Crystal	System	Theory	Remark	Vertical photoluminescence energy for electron capture at charge 0 [eV]	Vertical excitation energy from the defect level to the CBM, initial charge state -1 [eV]
m-hafnia	niobium–vacancy defect pair (NbHf–VO), on the O site with 4 Hf neighbours at a mean 2.20 Å, net spin 1 μB at charge 0 and 2 μB at charge -1	HISS	such values missed their lab check	0.57	2.26